HSE06 on r2SCAN geometries run on low-density amorphous InGaZnO4 (4.75 g/cm³), Zn atom (neighbours O at 1.87, 1.95 and 1.97 Å; nearest metal In at 2.98 Å; 2.03 Å from the defect) at an O vacancy (charge +1; the missing O was bonded to 1 In, 1 Ga and 1 Zn; nearest metals In at 1.8 Å, Zn at 2.0 Å, Ga at 2.8 Å, In at 3.6 Å and Zn at 4.0 Å) (remark: not checked against measurements; a learned potential made the glass; the isotropic part lacks core polarization; this form is never the stable one in HSE06) finished: ⁶⁷Zn Fermi contact coupling constant = 36.6 MHz, smallest-magnitude principal component of the zinc-67 hyperfine interaction = 29.6 MHz, ⁶⁷Zn hyperfine tensor eigenvalue of second-largest magnitude = 31.7 MHz, ⁶⁷Zn hyperfine coupling Azz (largest-magnitude principal value) = 48.5 MHz